DFT results

At the r2SCAN+rVV10 level, the reaction N-SiH3* + N2H4 → N-SiH2(NHNH2)* + H2 (co-reactant's ligand exchange; following N-H* + SiH3(NiPr2) → N-SiH3* + HNiPr2; the grafted Si is bonded to one NH of the surface) on β-Si3N4(0001) with 6.0 NH2 and 6.0 NH per nm² (1.50 nm² cell) (remark: the saddle covers only a later part of the step) shows a saddle-point distance R(Si···N) of the bond formed in the reaction of 1.77 Å, a saddle-point distance R(H···N) of the bond formed in the reaction of 1.02 Å, a hydrogen-hydrogen distance at the transition state for the bond the reaction forms of 1.16 Å, a transition-state N-H bond length, shorter of the two bonds broken of 1.18 Å, an interatomic N-H distance at the TS for the longer of two bonds that break of 3.80 Å and a saddle-point distance R(Si···H) of the bond broken in the reaction of 1.75 Å.